Computed values

compound & case & method & remark & result \\
\hline
chlorine-modified amorphous HfO$_{2}$ in which 0.8 out of 6.7 OH per nm² have been substituted by Cl & reaction OH(surface) + 1/2 Cl2(g) → Cl(surface) + 1/2 O2(g) + 1/2 H2(g), 1.20 nm² supercell & r²SCAN+rVV10 & not checked against measurements; one patch of a glass that a learned potential made & mean differential reaction energy over the range from zero to this coverage 0.83 eV \\
N-adsorbed Cu(100) (θ = 11.8 N/nm², initially adsorbate-free surface) & reaction 1/2 N2(g) → N(surface), 1.01 nm² supercell & RPBE//r²SCAN+rVV10 & r2SCAN+rVV10 missed its lab check; the slab may be too thin & mean differential reaction energy over the range from zero to this coverage 1.42 eV; mean energy of reaction for raising the coverage from 7.9 per nm² to this value 2.42 eV \\